First-principles data

trigonal ordered InP0.5As0.5 (space group P3m1), silicon on the arsenic site (site 2 of 3), substituted fraction x = 1/9 | BLYP+D3 | calculated HOMO-LUMO energy gap ΔEHL 0.000 eV
rhombohedral Tl3AsSe3 (thallium arsenic selenide) (space group R3m), neutral selenium antisite on the arsenic site, calculated in a cell of 28 atoms | PBE0 | calculated HOMO-LUMO energy gap ΔEHL 1.103 eV | maximum site-projected spin moment 0.123 Bohr magnetons
trigonal Cd3SSe2 (space group P3m1), neutral vacancy on the selenium sublattice (site 4 of 4), calculated in a cell of 36 atoms | HSE06@PBE | calculated HOMO-LUMO energy gap ΔEHL 1.681 eV
rhombohedral Si (silicon) (space group R-3m), phosphorus on a lattice site, biaxial ε∥ = -2% on (111), 6.25% P | GFN1-xTB (tight binding) | calculated HOMO-LUMO energy gap ΔEHL 0.000 eV
trigonal ordered W0.5Mo0.5STe (space group P3m1) | PBEsol | calculated HOMO-LUMO energy gap ΔEHL 0.058 eV
orthorhombic ordered Ge0.5Si0.5O2 (space group C222_1), neutral vacancy on the silicon sublattice, calculated in a cell of 24 atoms | HSE06@PBE | calculated HOMO-LUMO energy gap ΔEHL 2.830 eV | total magnetic moment per cell 4 Bohr magnetons | maximum site-projected spin moment 0.597 Bohr magnetons
hexagonal NaBeSb (space group P6_3/mmc), gallium on the beryllium site, -1.6% biaxial strain in the (0001) plane, 1/8 doping | AM05 | calculated HOMO-LUMO energy gap ΔEHL 0.000 eV
orthorhombic In3PAs2 (space group Pmm2), sulfur on the phosphorus site, substituted fraction x = 1/4 | WC | calculated HOMO-LUMO energy gap ΔEHL 0.000 eV
rhombohedral antimony(III) telluride (space group R-3m), +2% biaxial strain in the (0001) plane | HSE06@PBE (remark: doubtful: the step to a band edge, which was taken from another method's bands, may not hold here) | calculated HOMO-LUMO energy gap ΔEHL 0.000 eV
monoclinic Ge2Si (space group Pm), neutral vacancy on the silicon sublattice (site 1 of 4), calculated in a cell of 24 atoms | PBEsol | calculated HOMO-LUMO energy gap ΔEHL 0.000 eV
tetragonal ReSTe (space group I-4m2), neutral tellurium antisite on the rhenium site, calculated in a cell of 24 atoms | PBE | calculated HOMO-LUMO energy gap ΔEHL 0.000 eV
trigonal BaCd2P2 (space group P-3m1), tin on the phosphorus site, substituted fraction x = 1/12 | LDA | calculated HOMO-LUMO energy gap ΔEHL 0.000 eV
Ge2Si3 (space group C2/m), neutral Si vacancy (site 2 of 3), 30-atom cell | GFN1-xTB (tight binding) | calculated HOMO-LUMO energy gap ΔEHL 0.000 eV
trigonal In5GaP5Sb (space group P3m1), silicon on the gallium site, substituted fraction x = 1/4 | PBE (remark: doubtful: the moment doesn't fit the electron count, so bands are partly filled on this k-mesh) | calculated HOMO-LUMO energy gap ΔEHL 0.000 eV | calculated largest eigenvalue gap in the neighborhood of the Fermi level 0.324 eV
K2PdCl4 (space group P4/mmm), under +0.75% of biaxial strain in the (001) plane | HSE06 | calculated HOMO-LUMO energy gap ΔEHL 3.146 eV
tetragonal InTe (indium monotelluride) (space group I4/mcm), selenium on the tellurium site, substituted fraction x = 1/16 | TPSS | calculated HOMO-LUMO energy gap ΔEHL 0.000 eV